DFT results

- AgGa0.233In0.767O2 [R-3m, no. 166], configurationally random alloy: DFT-r2SCAN mixing energy 14.4 meV/atom, interaction parameter 0.323 eV per shared site, density 7.21 g/cm³, volume above Vegard's law -0.1 %
- ordered Zr0.5Ti0.5Se2 [C2/m, no. 12]: r²SCAN+rVV10 computed layer band gap 0.17 eV, computed layer least direct gap 0.21 eV